Computed values

When cubic PbRuO3 (lead ruthenium oxide) (Pm-3m) (2.5 GPa) is calculated with RPBE, the net moment is 0.4 μB per atom.
When CdCoO2 (P4/mmm) is calculated with LDA (remark: not the ground state), the net moment is 0.7 μB per atom.
When orthorhombic W2TiVO8 (tungsten titanium vanadium oxide) (Immm) is calculated with r2SCAN (remark: not the ground state), the net moment is 0.2 μB per atom.
We ran r2SCAN on CuCrSO5 (C2/m) and found that its net moment is 0.4 μB per atom.